{"formula": "Mo(C6H6)2 adsorbed on amorphous SiO2 with 4.1 Si-CH3 per nm²", "case": "coverage 0.69 per nm², intact", "xc": "RPBE-D3//r²SCAN+rVV10", "remark": "not checked against measurements; one small patch, and a learned potential made the glass", "adsorbate binding energy Eb (more negative = stronger binding) [eV]": -0.58}